Simulation summary

formula  symmetry  system  method  Bader charge of Pt at the site nearest the fault plane [e]  distance between platinum and its closest atom, for Pt on the site nearest the fault plane [Å]  Bader charge of Pt far from the fault [e]  dNN(Pt) far from the fault [Å]  V_rel (far from the fault) [Å³]
Nb  Im-3m  Pt on Nb's site at the coherent twin boundary on (112), after sliding sideways from the ideal structure  DFT (r2SCAN)  -1.85  2.807  -1.88  2.851  -4.7